Calculated properties

| compound | space group | system | method | remark | result |
|---|---|---|---|---|---|
| dangling bond of Si3≡C• type near the Al<sub>2</sub>O<sub>3</sub>/4H-SiC(0001) interface | - | 0.9 Å into the 4H-SiC from interface 2, the C face, (000-1), of 4H-SiC against Al2O3, total charge 0, reaction: C• + H2 → C-H + H | HISS | one path at one site in one model; the same calculation in HSE06 missed its lab check | reaction energy from separated reactants to separated products 0.22 eV |
| otherwise H-terminated Si(110) | - | reaction I* + H* → HI(g) (recombinative desorption) at two bonded surface atoms (Si-I and Ge-H), cell area 1.25 nm² | HSE06-D3(BJ)//r²SCAN+rVV10 | its k-points omit Γ, so the gap may be too wide | calculated gap of the thin slab with its surface states (before the step) 2.50 eV; highest occupied level of the slab (before the step, relative to vacuum) -5.71 eV; lowest unoccupied level of the slab (before the step, relative to vacuum) -3.21 eV; calculated gap of the thin slab with its surface states (after the step, with any gaseous product gone) 1.54 eV; highest occupied level of the slab (after the step, with any gaseous product gone, relative to vacuum) -5.44 eV; lowest unoccupied level of the slab (after the step, with any gaseous product gone, relative to vacuum) -3.90 eV |
| bilayer of BiTeCl (Te-Bi-Cl from the bottom) on BiTeCl (Cl-Bi-Te from the bottom) in AcB BaC stacking | - | stacking listed bottom to top, anions in uppercase | r²SCAN+rVV10 | not checked against measurements | energy relative to AcB CbA stacking 87.14 meV per unit cell; interlayer spacing between the facing atomic planes 4.125 Å |
| the reactant complex of the gas-phase protolysis Ga(C2H5)(CH3O)2 + CH3OH → Ga(CH3O)3 + C2H6 | - | singlet | PW6B95-D3(BJ)//ωB97X-D3(BJ) | not checked against measurements | enthalpy at 298 K relative to the separated reactants -62.3 kJ/mol |
| reaction MoH2(cyclo[CCHCHCHCH])(Cp)* → MoH2(Cp)* + cyclo[CCHCHCHCH]* on Mo/Si-terminated tetragonal MoSi2(110) | - | - | rev-vdW-DF2 | - | Mo-C distance in the transition state (breaking bond) 3.23 Å; magnitude of the transition state's imaginary frequency (rigid slab) 70 cm-1; net Bader charge on the adsorbate in the transition state -1.57 e; zero-point correction to the forward barrier -0.07 eV |
| a single Ti adatom at a B step (with a triangular microfacet) of Mg(0001) | - | - | r²SCAN+rVV10 | this method missed its lab check on barriers; the adatom is metastable, as it's lower once it enters or rearranges the surface | hopping barrier along the step's foot 0.158 eV; barrier for descending the step by a hop, from its upper edge 0.570 eV; barrier for descending the step by exchange, from its upper edge 0.003 eV |
| indium zinc oxide (amorphous, 2 In per 1 Zn) | - | In atom (bonded to 5 O at 2.08 to 2.28 Å), defect-free quenched configuration #3 | r²SCAN | such values missed their lab check, which had only other elements; a learned potential made the glass | quadrupole coupling C_Q of ¹¹⁵In 312 MHz; field-gradient asymmetry η 0.33 |
| amorphous In-Ga-Zn oxide (In:Ga:Zn = 2:1:1) | - | In atom (neighbours O at 2.12, 2.15, 2.16, 2.17, 2.32 and 2.43 Å; nearest metal Ga at 3.02 Å; 4.3 Å from the defect) at an O vacancy holding one H (charge 0; as H on metal; the missing O was bonded to 3 In and 1 Zn; nearest metals In at 2.0 Å, In at 2.1 Å, In at 2.4 Å, Zn at 2.5 Å and Zn at 3.5 Å) | r²SCAN | not checked against measurements; a learned potential made the glass; it may ionize in a larger cell; this method's Ga and In couplings were 30 to 70% too small in two measured radicals; the isotropic part lacks core polarization; this form is never the stable one in HSE06 | isotropic ¹¹⁵In hyperfine coupling 158 MHz; principal ¹¹⁵In hyperfine value (smallest in size) 156 MHz; principal ¹¹⁵In hyperfine value (middle in size) 158 MHz; principal ¹¹⁵In hyperfine value (largest in size) 161 MHz |
| amorphous In-Zn oxide (In:Zn = 1:2) | - | O atom (bonded to 1 In and 2 Zn at 1.94 to 2.10 Å), defect-free, quenched sample 6 | r²SCAN | such values missed their lab check; a learned potential made the glass | quadrupole coupling C_Q of ¹⁷O 3.56 MHz; field-gradient asymmetry η 0.38 |
| TiB<sub>2</sub> | P6/mmm, hexagonal | Ge-on-B substitution | optB86b-vdW on r²SCAN geometries | not checked against measurements; may not be converged with the cell's size | solution energy (against bulk Ge and bulk B) 4.37 eV |
| ordered Mg<sub>0.5</sub>Zn<sub>0.5</sub>O | Pmc2<sub>1</sub>, orthorhombic | Ga-on-Mg substitution, ordered alloy, under the most favorable growth conditions for the defect, Δμ_Ga = -0.48 eV and Δμ_Mg = -2.66 eV relative to the elemental phases | r²SCAN with HSE06 band edges | the host itself is unstable; the chemical potentials are unsure; not checked against measurements | formation energy with Fermi level at valence band top (charge +1) -3.37 eV; formation energy with Fermi level in mid gap -1.43 eV |
| an O vacancy near the interface of SiO2 on relaxed Si0.75Ge0.25(001) | - | 0.0 Å into the amorphous SiO2 from interface 1, at a site bonded to 2 Si | HSE | one site in one model; shallow levels aren't counted | stable charge across the gap of Si0.75Ge0.25 0.00 e |